Simulation summary

| crystal | symmetry | theory | result |
|---|---|---|---|
| La2NiGeO6 | P21/c | r2SCAN+U | second-order elastic constant C44 79.4 GPa; second-order elastic constant C55 91.3 GPa; second-order elastic constant C66 78.8 GPa; second-order elastic constant C15 -1.4 GPa; second-order elastic constant C25 7.1 GPa; second-order elastic constant C35 -8.0 GPa |
| AgScSb₂ | P4/nmm | r²SCAN | second-order elastic constant C11 113 GPa; second-order elastic constant C12 78.0 GPa; second-order elastic constant C13 54.5 GPa; second-order elastic constant C33 75.9 GPa; second-order elastic constant C44 28.3 GPa; second-order elastic constant C66 45.6 GPa |
| ordered Ba₀.₆₂₅Sr₀.₃₇₅ | Cmmm | r²SCAN | ΔE_f 0.0 eV atom⁻¹ |
| BPI₃Br₃ | Pnma | r2SCAN+rVV10 | Bader volume averaged over B sites 4.5 Å^3; Bader volume averaged over P sites 16.4 Å^3; Bader volume averaged over I sites 44.3 Å^3; Bader volume averaged over Br sites 37.2 Å^3 |
| LaAu2Zn5 | Immm | r²SCAN | Bader volume averaged over La sites 22.7 Å^3; Bader volume averaged over Au sites 24.7 Å^3; Bader volume averaged over Zn sites 15.5 Å^3 |
| Yb₄AmO₁₀B₃ | Cm | r²SCAN | unsigned on-site spin magnetic moment (Yb, w/ SOC) 0.12 Bohr magnetons; unsigned on-site spin magnetic moment (Am, w/ SOC) 5.75 Bohr magnetons; spin contribution to the total magnetic moment with SOC 0.32 μB per formula unit |
| PuAg₂CaCl₈ | P2/m | r2SCAN+rVV10 | electron effective mass for density of states calculations 19 m_e; conduction band effective density of states N_c at 300 K 2e+21 cm⁻³; E(next same-spin CB) − E(lowest CB) 0.07 eV; effective hole mass 4.3 m_e; effective hole mass for density of states calculations 9.0 m_e; effective density of states in the valence band at 300 K 6.8e+20 cm⁻³ |
| InAgBa₄O | Cmcm | HSE | theoretical electronic band gap 0.0 eV |
| Ag₂NaCsPo₂ | P3̄m1 | r2SCAN+rVV10 | hole eff. mass (ab plane) 0.31 m_e; m_h* along c 1.8 m_e |
| Sn₂RuY | Cmcm | r²SCAN | yttrium 4d density of states at the Fermi energy per eV per yttrium atom 0.42; ruthenium 4d density of states at the Fermi energy per eV per ruthenium atom 0.57; tin 5s density of states at the Fermi energy per eV per tin atom 0.019; tin 5p density of states at the Fermi energy per eV per tin atom 0.19 |
| PdRh₃B₂ | C2/m | r²SCAN | interband ε_2 at 3 eV 11; interband ε_2 at 5 eV 8.5 |
| WC-type RuB | - | r²SCAN | magnitude of e²qQ/h at the B site 0.210 MHz; max. NQR freq. (B) 0.105 MHz |
| Fe₂LaBaO₆ | P4/mmm | r2SCAN+U | Fe 3d PDOS per atom integrated over occupied states 5.6; occupied Fe 3d band center relative to the Fermi level -6.41 eV; O 2p PDOS per atom integrated over occupied states 5.1; occupied O 2p band center relative to the Fermi level -3.03 eV |
| Tm₂NdRb₃Se₆ | C2/m | r2SCAN+rVV10 | electron effective mass along the b axis 0.47 m_e; electron mass parallel to the a-axis 0.47 m_e; electron effective mass perpendicular to the ab plane 0.69 m_e |
| GaInPd₂Sc₄ | R3̄m | r²SCAN | atomic volume 19 Å^3/atom |
| MnBiSe₂I | C2/m | r2SCAN+rVV10 | bulk modulus B_0 39 GPa |
| SrCu2Sn | R-3m | r²SCAN | shortest Cu–Sn distance 2.61 angstrom; shortest Sr–Cu distance 3.04 angstrom |
| AgHgInBr4 | C2/m | r2SCAN+rVV10 | energy above the convex hull 78 meV atom⁻¹; crystal binding energy relative to isolated atoms 2.42 eV atom⁻¹; ρ 5.70 g/cm³; DFT+SOC formation energy -0.628 eV atom⁻¹ |
| Y3RuSi2 | Pnma | r²SCAN | g(E_F) 0.51 per eV per atom |
| C₁₂H₁₄N₂ | P2₁ | r2SCAN+rVV10 | second-order elastic constant C11 15.4 GPa; second-order elastic constant C12 11.9 GPa; second-order elastic constant C13 9.4 GPa; second-order elastic constant C22 12.2 GPa; second-order elastic constant C23 11.6 GPa; second-order elastic constant C33 20.1 GPa |
| FeSi4As4 | P1 | HSE | theoretical electronic band gap 1.7 eV |
| Fe₁₄WSi | Cmmm | r²SCAN | avg. Bader charge (W) 0.24 e; avg. Bader charge (Fe) 0.01 e; avg. Bader charge (Si) -0.36 e |
| PdZnHgF₆ | P3̄1c | r²SCAN | unsigned on-site spin magnetic moment (Pd, w/ SOC) 1.41 Bohr magnetons |
| K₂SiH₂F₄ | C2/m | r²SCAN | energy above the convex hull 0.0 meV atom⁻¹; crystal binding energy relative to isolated atoms 3.98 eV atom⁻¹; ρ 2.59 g/cm³ |